Calculated properties

* Al4MnRu5 (P4/mmm), (110) face, 4.2 Å thin film: DFT (PBEsol) avg. NN distance rNN 2.515 Å, film thickness measured between the outermost atomic centers 2.482 Å, minimum distance between any two atoms 2.444 Å
* CoNi3Pd (Cm), (010) face, 7.6 Å thin film: r2SCAN meta-GGA avg. NN distance rNN 2.390 Å, film thickness measured between the outermost atomic centers 6.578 Å, minimum distance between any two atoms 2.343 Å
* Au3BaGe (I4mm), (100) face, 11.9 Å thin film: r2SCAN meta-GGA avg. NN distance rNN 2.709 Å, film thickness measured between the outermost atomic centers 9.883 Å, minimum distance between any two atoms 2.509 Å
* rubidium calcium chloride (I4/mcm), (100) face, 3.7 Å thin film: r2SCAN meta-GGA avg. NN distance rNN 2.762 Å, film thickness measured between the outermost atomic centers 2.413 Å, minimum distance between any two atoms 2.593 Å
* CrB-type scandium monosilicide (Cmcm), (100) face, 4.0 Å thin film: r2SCAN meta-GGA avg. NN distance rNN 2.547 Å, film thickness measured between the outermost atomic centers 1.957 Å, minimum distance between any two atoms 2.380 Å
* C3CrTaZr (Imm2), (010) face, 4.5 Å thin film: r2SCAN meta-GGA avg. NN distance rNN 2.115 Å, film thickness measured between the outermost atomic centers 2.482 Å, minimum distance between any two atoms 2.024 Å
* Mg2Sn2Sr (P4/nmm), (100) face, 9.5 Å thin film: r2SCAN meta-GGA avg. NN distance rNN 2.971 Å, film thickness measured between the outermost atomic centers 7.882 Å, minimum distance between any two atoms 2.759 Å
* calcium nitride chloride (P63/mmc), (11-20) face, 3.6 Å thin film: HSE06 hybrid DFT avg. NN distance rNN 2.360 Å, film thickness measured between the outermost atomic centers 2.215 Å, minimum distance between any two atoms 2.192 Å